First-principles data

According to HSE, aluminum niobate [C2/c] has a smallest interatomic separation of 1.816 Å. According to r²SCAN, Y5CS5 [C2/m] has a smallest interatomic separation of 2.515 Å. According to GGA-PBEsol, AgCr2S4 [C2/m] has a smallest interatomic separation of 2.318 Å. According to HSE, Li3AlGa2O6 [Cm] has a smallest interatomic separation of 1.676 Å. At the HSE level, MgPb4Se5 [C2/m] shows a smallest interatomic separation of 2.794 Å. At the r²SCAN level, TiLiSi2O6 clinopyroxene [C2/c] shows a smallest interatomic separation of 1.598 Å. According to r²SCAN, GaScY2N4 [C2/m] has a smallest interatomic separation of 2.207 Å. According to r²SCAN, Ga4Ni2Ca3 [C2/m] has a smallest interatomic separation of 2.361 Å. At the r²SCAN level, In4AsSb3 [C2/m] shows a smallest interatomic separation of 2.865 Å. At the HSE level, CdMgTe2 [Cm] shows a smallest interatomic separation of 2.796 Å. At the r²SCAN level, AuFeLa3 [C2/m] shows a smallest interatomic separation of 2.392 Å. According to HSE, SnGa2CdO6 [C2/c] has a smallest interatomic separation of 1.825 Å.